Simulation summary

Compound  Symmetry  Theory  Nearest neighbours (Pu–H) [Å]  Nearest neighbours (Ce–H) [Å]
PuCeH$_4$  P4/mmm  r2SCAN  2.33  2.38